Computed values

Calculations on the (Sb_Si + N_i) complex in diamond cubic Si (charge 0, Cs symmetry, local vibrational mode: the 2nd highest of 3) with r²SCAN yield a share of the mode's kinetic energy (on the defect's N) of 0.60, a share of the mode's kinetic energy (on a Si 1.74 Å from the defect's N) of 0.26, a share of the mode's kinetic energy (on a Si 1.71 Å from the defect's N) of 0.10, a share of the mode's kinetic energy (on a Si 1.79 Å from the defect's N) of 0.02 and an angle of the motion from a ⟨111⟩ direction (for the defect's N) of 22 degrees. With r2SCAN+rVV10 on rescaled rev-vdW-DF2 geometries, we obtain for a single Ge-for-Co substitution 3.8 Å under the terminating Si plane of CoSi2(111) (remark: the same calculation in rev-vdW-DF2 missed its lab check on pure metals; the thin clean slab is slightly more stable with its upper planes slid) a substitution energy (Ge taken from solid Ge, Co returned to ferromagnetic solid Co) of 2.19 eV. With LAK on r2SCAN geometries, we obtain for a Ga atom (neighbours O at 1.89, 1.93, 2.04 and 2.17 Å; H at 1.97 Å; nearest metal Ga at 2.72 Å; 1.76 Å from the defect) with the most spin in its sphere at an O vacancy holding one H (charge 0; as H on metal; the missing O was bonded to 2 Ga and 1 Zn; nearest metals Ga at 1.8 Å, Zn at 2.0 Å, Ga at 2.2 Å, Ga at 2.6 Å and Ga at 2.8 Å) in amorphous Ga-Zn oxide (Ga:Zn = 5:1) (remark: not checked against measurements; a learned potential made the glass; the isotropic part lacks core polarization; this form is never the stable one in HSE06) an isotropic ⁶⁹Ga hyperfine coupling of 1988 MHz, a principal ⁶⁹Ga hyperfine value (smallest in size) of 1943 MHz, a principal ⁶⁹Ga hyperfine value (middle in size) of 1943 MHz and a principal ⁶⁹Ga hyperfine value (largest in size) of 2078 MHz. Calculations on the step along [1-11] on the (110) surface of Ta [Im-3m] (unreconstructed, one layer high) with LDA on rescaled PBEsol geometries (remark: not checked against measurements; not resolved from the numerical error) yield a step-step repulsion coefficient A (in an energy per length of A/w² for terraces of width w) of 434 meV Å. Calculations on the reaction BuSH → SBu* + H* (by S-H scission, opening one of the surface's Si-O bonds; BuSH = butanethiol) on methylated amorphous SiO2 as a model for SiOCH, with 2.8 Si–CH3 nm⁻² and 1.4 OH nm⁻² (1.45 nm² cell, gas at 10 Pa) with transition-state theory on ωB97M-V//r2SCAN+rVV10 (remark: r2SCAN+rVV10 missed its lab check on sticking probabilities; one patch of a glass that a learned potential made; the product can fall back, so it assumes a further step that takes 1 s; the slab may have a lower form) yield a log10 of the net rate per site in s⁻¹, ignoring competing reactions (150 °C) of -11.4, a log10 of the net rate per site in s⁻¹, ignoring competing reactions (250 °C) of -11.2, a log10 of the net rate per site in s⁻¹, ignoring competing reactions (350 °C) of -11.7 and a log10 of the net rate per site in s⁻¹, ignoring competing reactions (450 °C) of -12.0. With HSE06 on r2SCAN geometries, we obtain for the 24 Ga atoms in low-density amorphous structure of InGaZnO4 at 4.75 grams per cubic centimetre (defect-free, quenched sample 2) (remark: such values missed their lab check; a learned potential made the glass) a mean size of the quadrupole coupling C_Q of ⁷¹Ga (over all) of 19.4 MHz. Calculations on atomic Cl adsorbed on Hf/N-terminated HfN(100) with rev-vdW-DF2 (remark: the program warned about an electronic state) yield a shortest bond from adsorbate Cl to surface Hf of 2.46 Å. Calculations on gaseous MoOF4 (name: tetrafluorooxomolybdenum) with binary-encounter-Bethe (BEB) theory on Hartree-Fock orbitals with an ωB97M-V threshold (remark: not checked against measurements; Hartree-Fock's electronic state may differ from DFT's) yield an electron-impact ionization rate coefficient (Maxwellian electrons, kT = 2 eV) of 1.2e-17 m³/s, an electron-impact ionization rate coefficient (Maxwellian electrons, kT = 3 eV) of 2.3e-16 m³/s, an electron-impact ionization rate coefficient (Maxwellian electrons, kT = 5 eV) of 3.1e-15 m³/s and an electron-impact ionization rate coefficient (Maxwellian electrons, kT = 10 eV) of 2.8e-14 m³/s.